Formula, Symmetry, System, Functional, Remark, Binding-energy shift of the Zn 2p photoemission peak from its position in the defect-free material [eV]
InGaZnO4, P2/m, "Mg on Zn's site, Ga and Zn ordered in rows, charge 0, atom: Zn with 5 O at 1.97 to 2.36 Å, 3.2 Å from the defect", PBEsol ΔSCF on r²SCAN geometries, "such values missed their lab check, which had only other elements", 0.04